MACE-MPA-0 (machine-learned potential) run on In8 Sn3 in C2/m, (100) surface, film 5.1 angstroms in thickness finished: surface energy per unit area = 0.35 J m-2
SevenNet-0 (machine-learned potential) run on NiSb2 (nickel diantimonide) in Pa-3, (001) surface, film 6.2 angstroms in thickness finished: surface energy per unit area = 0.51 J m-2
SOGGA run on Pb2 S3 Se1 Sn2 in R-3m, (10-10) surface, film 4.8 angstroms in thickness (remark: doubtful: it includes the strain energy of another functional's geometry) finished: surface energy per unit area = 0.31 J m-2
PBEsol run on Ag5 Ba6 Pd1 in Cmmm, (010) surface, film 16.7 angstroms in thickness finished: surface energy per unit area = 0.46 J m-2
PBEsol run on Fe5 Pd1 Pt4 in P2/m, (110) surface, film 9.2 angstroms in thickness finished: surface energy per unit area = 2.52 J m-2
HSE06 run on Pt5 Ru1 in P4/mmm, (110) surface, film 5.8 angstroms in thickness (remark: doubtful: it includes the strain energy of another functional's geometry) finished: surface energy per unit area = 2.28 J m-2
PBEsol run on Ca2CdSb2 in Pnma, (110) surface, 7.7 Å film finished: surface energy per unit area = 0.83 J m-2
PET-OMat-S (machine-learned potential) run on Ca2 Cu1 Ni3 Si2 in P3m1, (11-20) surface, film 4.0 angstroms in thickness finished: surface energy per unit area = 1.25 J m-2
PBEsol run on Al3 Hf3 Ni1 Pt2 in P-62m, (10-10) surface, film 12.2 angstroms in thickness finished: surface energy per unit area = 2.28 J m-2
r2SCAN run on Ag1 Au2 Pd3 Sn6 in C2/m, (100) surface, film 13.2 angstroms in thickness finished: surface energy per unit area = 0.93 J m-2
HISS run on MgHg2Zn2Se5 in I-4m2, (100) surface, 6.2 Å film (remark: doubtful: it includes the strain energy of another functional's geometry) finished: surface energy per unit area = 0.37 J m-2
HSE06 run on Mn3 Si4 in I4/mmm, (001) surface, film 9.2 angstroms in thickness (remark: doubtful: it includes the strain energy of another functional's geometry) finished: surface energy per unit area = 2.51 J m-2
rVV10 run on S1 Se1 Te1 Zn3 in Imm2, (100) surface, film 6.1 angstroms in thickness (remark: doubtful: it includes the strain energy of another functional's geometry) finished: surface energy per unit area = 0.50 J m-2
PET-OMat-S (machine-learned potential) run on ordered RhAs0.5Sb0.5 in P21/c, (001) surface, film 5.8 angstroms in thickness finished: surface energy per unit area = 1.30 J m-2
r2SCAN run on Co1 Ga1 Ge1 in F-43m, (110) surface, film 11.8 angstroms in thickness finished: surface energy per unit area = 1.31 J m-2
PET-OMat-S (machine-learned potential) run on Mg1 N1 Ni1 in P4/mmm, (110) surface, film 11.0 angstroms in thickness finished: surface energy per unit area = 0.76 J m-2